Computed values

a-In15Zn14.1Ga13.7O57.2 was studied in r²SCAN with HSE06's shift (remark: a learned potential made the glass), where its refractive index at 633 nm equals 2.037.
a-Si:H (82 at.% Si and 18 at.% H, density 2.229 g/cm³) was studied in r²SCAN with HSE06's shift (remark: a learned potential made the glass; this method failed a lab check: refractive index), where its refractive index at 633 nm equals 4.025.
Within r2SCAN, amorphous Co46Fe37Y17 (remark: a learned potential made the glass) is found to have a density of 7.170 g/cm³, a mean coordination of 12.3, a mean bond length of 2.722 Å and a formation energy of 0.0327 eV/atom.
Within r²SCAN+rVV10, a-SiN0.124 (density 2.512 g/cm³) (remark: a learned potential made the glass) is found to have a Young's modulus of 128 GPa, a mean coordination of 3.89, a mean bond length of 2.244 Å, a formation energy of 0.0750 eV/atom and a pressure of 2.6 GPa.